- BeB12N2 (C2/c): r2SCAN+rVV10 formation energy from the elements -0.5 eV atom⁻¹
- tantalum nitride (100) (Fm-3m)/sodium fluoride (100) (Fm-3m) stack, coincidence cell 2: r2SCAN+rVV10 with HSE06 band edges (remark: this method failed a lab check: a barrier's change between two metals on one substrate) electron Schottky barrier 1.88 eV, hole Schottky barrier 6.95 eV
- GaAs0.0625Sb0.9375/In0.3125Al0.6875As heterojunction, pseudomorphic on InP(001): HSE06 + spin-orbit coupling conduction band offset of In0.3125Al0.6875As with respect to GaAs0.0625Sb0.9375 -0.0866 eV, valence band offset of GaAs0.0625Sb0.9375 with respect to In0.3125Al0.6875As 1.11 eV, calculated band gap of GaAs0.0625Sb0.9375 0.688 eV, calculated band gap of In0.3125Al0.6875As 1.71 eV
- WSSe on MoSe2: r2SCAN+rVV10 interlayer binding energy per unit area 17.5 meV Å⁻², vertical distance between the layers 3.54 Å, interfacial dipole -0.0316 eV
- trigonal Co3Si5P (P-3m1, #164), species: O2, start: crystal: r2SCAN (remark: the crystal is unstable) exothermicity of the O2 uptake reaction 8.98 eV per molecule
- indium(110) (I4/mmm)/lithium zinc nitride (110) (F-43m): r2SCAN+rVV10 shortest nearest-neighbour distance across the interface 2.32 Å, interfacial dipole 1.02 eV
- praseodymium dihydride (110) (Fm-3m)/strontium oxide (100) (Fm-3m): r2SCAN+rVV10 shortest nearest-neighbour distance across the interface 2.46 Å, interfacial dipole 1.06 eV
- lithium oxide (111) (Fm-3m)/SrMg2N2(0001) (P-3m1) interface: r2SCAN+rVV10 with HSE06 band edges valence band offset of Li2O with respect to SrMg2N2 -1.90 eV, conduction band offset of Li2O with respect to SrMg2N2 1.82 eV
- sodium telluride (111) (Fm-3m)/boron nitride (111)B (F-43m) interface, coincidence cell 2: r2SCAN+rVV10 with HSE06 band edges valence band offset of Na2Te with respect to BN -0.663 eV, conduction band offset of Na2Te with respect to BN -3.74 eV
- copper(I) iodide (110) (F-43m)/yttrium oxide (110) (Ia-3) interface: r2SCAN+rVV10 with HSE06 band edges valence band offset of CuI with respect to Y2O3 1.86 eV, conduction band offset of CuI with respect to Y2O3 -1.27 eV
- calcium oxide (100) (Fm-3m)/Si3Ge(110) (P-4m2) [diamond structure (100)]: r2SCAN+rVV10 interface separation energy 1.34 J/m², shortest nearest-neighbour distance across the interface 1.75 Å, interfacial dipole -3.27 eV
- PtAl(100) (P2_13)/calcium oxide (100) (Fm-3m) stack: r2SCAN+rVV10 with HSE06 band edges (remark: this method failed a lab check: a barrier's change between two metals on one substrate) electron Schottky barrier 1.66 eV, hole Schottky barrier 3.65 eV